{"compound": "La2SbTe", "space_group": "R3m, #160", "method": "DFT (r2SCAN)", "ρ(300 K) [micro-ohm cm]": 67.9}
{"compound": "NiCu2In4", "space_group": "R-3m, #166", "method": "hybrid DFT (HSE06)", "volume per atom [A^3/atom]": 19.6}
{"compound": "MgMn3SeSTe2", "space_group": "Pm, #6", "system": "constrained to the MgCd3SeSTe2 lattice", "method": "DFT (PBEsol)", "net magnetic moment μ [Bohr magnetons per atom]": 1.88}
{"compound": "ordered ScZn0.75Mg0.25", "space_group": "R-3m, #166", "method": "DFT (PBEsol)", "volume per atom [A^3/atom]": 18.9}